[LDA] TiIrBr6 in C2/c, monoclinic: highest spin magnetic moment among all atomic sites = 0.729 μ_B